{"formula": "zircon-type ZrSiO4", "case": "Ni diffusing interstitially, q=0", "xc": "HSE06", "migration barrier (along [0 0 1]) [eV]": 0.04}
{"formula": "(20-1) Ba2Ti6O13 surface", "sg": "C2/m, #12", "case": "terminated by O over O and Ba", "xc": "r2SCAN+U", "surface energy [J/m²]": 0.8}